Calculated properties

1. LiAg₅Sb₂O₈ (P4̄, tetragonal): AM05 electronic DOS in a window of about ±0.4 eV centered on the Fermi energy 0.356 states/eV per atom
2. CaMg₅N₂Bi₂ (I4/mmm, tetragonal): r2SCAN m_e* 0.14 m0